Calculated properties

r²SCAN predicts that O-vacancy defect in low-density a-InGaZnO<sub>4</sub> (4.75 g cm⁻³) (n = 31 electron-trap sites, E<sub>F</sub> = E<sub>CBM</sub>) (remark: a learned potential made the glass; not checked against measurements) has a share of sites most stable in charge state 0 of 71 % and a share of sites most stable in charge state +2 of 29 %.

HSE06 on r2SCAN geometries gives an In atom (bonded to 5 O; 3.62 Å from the defect) at interstitial H (charge -1; as H on metal; nearest metals Zn at 1.7 Å, Zn at 1.8 Å, Zn at 2.2 Å, Zn at 2.7 Å and Zn at 2.7 Å) in amorphous In-Zn oxide (In:Zn = 1:5) (remark: such values missed their lab check, which had only other elements; a learned potential made the glass; usually not the lowest form at this charge) a ¹¹⁵In NQCC (C_Q) of -193 MHz.

LDA + Landauer transport predicts that Mn on Ti sites of the (131) twin boundary in the C54 polymorph of TiSi<sub>2</sub> (areal solute density 2.74 atoms/nm², lattice parameters ordered a < b < c) (remark: the same calculation in r2SCAN missed its lab check on pure metals' clean boundaries; the functionals differ widely on the added resistance; what a magnetic solute adds depends strongly on the functional; the functionals differ on the solute's moment; may not be converged; its magnetic state is unsure) has an added area-specific resistance vs. the undoped boundary of 0.44 fΩ m², an areal resistance of 2.38 fΩ m², an average probability of electron reflection of 59.7 % and a Landauer G/A of 0.2507 ×10¹⁵ S/m².

HSE gives V_Si near the fully strained Si<sub>0.75</sub>Ge<sub>0.25</sub>/Si(001) heterointerface (Si<sub>0.75</sub>Ge<sub>0.25</sub> side of interface 1, d = 3.4 Å) (remark: one site in one model; one charge is only metastable; this method missed its lab check) an energy of the +2/+1 transition level relative to the valence-band edge of Si<sub>0.75</sub>Ge<sub>0.25</sub> of -0.25 eV.